| Compound | System | Method | Remark | Vertical emission energy for radiative electron capture at charge state 0 [eV] | Optical ionization energy (vertical) for electron detrapping from charge -1 [eV] |
|---|---|---|---|---|---|
| monoclinic hafnia | point defect N_O, on the O site with 3 Hf neighbours at a mean 2.08 Å, net spin 1 μB at charge 0 and 0 μB at charge -1, in a metastable form at charge -1 | DD-r²SCAN | one charge is never the lowest (negative U); such values missed their lab check | 2.66 | 5.10 |